Computed values

- GaP (F4̄3m), tensile loading in the [111] direction, uniaxial stress state: r2SCAN shortest Ga–P bond length at peak stress among bonds present in the unstrained crystal 2.38 Å, longest Ga-P distance at maximum stress among pairs that are neighbours in the undeformed lattice 2.71 Å